DFT results

Crystal; Space group; Functional; Total magnetic moment per atom [μB per atom]
triclinic CuInO (copper indium oxide); #1; r2SCAN; 0.00
rhombohedral TaB6 (tantalum boride); #166; r2SCAN; 0.00
orthorhombic Ga2HfO5 (gallium hafnium oxide); #58; r2SCAN; 0.00
tetragonal Au2MoO6C; #121; r2SCAN+rVV10; 0.00
monoclinic Zr2InFeAsO5; #14; r2SCAN; 0.00
hexagonal strontium digallide; #191; r2SCAN; 0.00
hexagonal RbSnSb (rubidium tin antimonide); #186; r2SCAN; 0.00
Na4SnTe4; P-421c; r2SCAN; 0.00
triclinic Be2BO6N; #1; r2SCAN; 0.00
monoclinic Sc3MoN5 (scandium molybdenum nitride); #10; r2SCAN; 0.00
monoclinic ordered NiGe0.5Si0.5; #11; r2SCAN; 0.00
orthorhombic GaOsO4 (gallium osmium oxide); #65; r2SCAN; 0.00